First-principles data

r2SCAN+rVV10 shifted to the HSE06 gap predicts that silver magnesium tin telluride (Ag2MgSnTe4) [I-42m] has a calculated E_onset − Eg of 0.04 eV, a threshold energy for direct absorption of 10 per micrometer of 1.60 eV, an α_direct at λ = 589 nm of 19 per μm and an ideal PCE at 0.5 μm absorber thickness (direct transitions only) of 25.9 %.

r2SCAN+rVV10 shifted to the HSE06 gap gives Cs2Y2SeS3 [P3m1] a threshold energy for direct absorption of 1 per micrometer of 3.52 eV, a calculated E_onset − Eg of 0.78 eV, a threshold energy for direct absorption of 10 per micrometer of 3.78 eV, an α_direct at λ = 589 nm of 0.00 per μm and an ideal PCE at 0.5 μm absorber thickness (direct transitions only) of 0.9 %.

r2SCAN gives barium holmium zinc oxide (Ba5Ho8Zn4O21) [I4/m] a ΔEf of -3.20 eV atom⁻¹.

r2SCAN gives Mg3CuZn8 [R3m] a nearest-neighbour spacing d(Zn–Zn) of 2.50 Å, a distance between the nearest magnesium and zinc atoms of 2.89 Å and a distance between the nearest copper and zinc atoms of 2.90 Å.

r2SCAN gives BaAuSn4 [Cmcm] a density of states at the Fermi energy including spin-orbit interaction of 0.47 per eV per atom.

r2SCAN+U shifted to the HSE06 gap gives CrVO3 [P1] a calculated E_onset − Eg of 0.05 eV, a threshold energy for direct absorption of 10 per micrometer of 3.06 eV, an α_direct at λ = 589 nm of 0.00 per μm and an ideal PCE at 0.5 μm absorber thickness (direct transitions only) of 9.5 %.

r2SCAN+U predicts that Ca2Mn2Si4O11(OH)4·2H2O [C2] has an electron density-of-states effective mass of 9.1 m0, a 300 K effective density of conduction-band states NC of 6.9e+20 cm^-3, an energy distance to the next-lowest conduction band with the same spin orientation of 0.28 eV, an energy distance to the bottom of the conduction band of opposite spin of 1.51 eV, a hole mass of 2.5 m0 and a hole DOS effective mass of 2.1 m0.

r2SCAN+rVV10 gives barium strontium tin selenide (Ba2SrSnSe4) [P2/m] a normalized first moment of the occupied Se 4p projected density of states about the VBM of -1.71 eV.

r2SCAN+U predicts that KUNb6Cl18 [R3] has a ΔEf of -1.72 eV atom⁻¹.

r2SCAN gives the La-Ag compound La3Ag11 [Immm] a C44 of 21.0 GPa, a C55 of 21.2 GPa and a C66 of 19.7 GPa.

r2SCAN predicts that barium cobalt iridium arsenide (BaCoIrAs2) [I-4m2] has a Ba 5p orbital occupancy per atom of 6.0, a barycentre of the filled part of the Ba 5p band referenced to the Fermi energy of -14.14 eV, a Co 3d orbital occupancy per atom of 7.9, a barycentre of the filled part of the Co 3d band referenced to the Fermi energy of -2.11 eV, an Ir 5d orbital occupancy per atom of 8.1 and a barycentre of the filled part of the Ir 5d band referenced to the Fermi energy of -3.41 eV.

r2SCAN shifted to the HSE06 gap+SOC predicts that Mg2TeSe [R-3m] has a static refractive index n(0) of 2.62, a clamped-ion dielectric permittivity ε(∞) of 6.86, an index of refraction n for 589 nm light of 2.85, a long-wavelength refractive-index anisotropy of 0.014, a birefringence (λ = 589 nm) of 0.049 and a threshold energy for direct absorption of 1 per micrometer of 2.27 eV.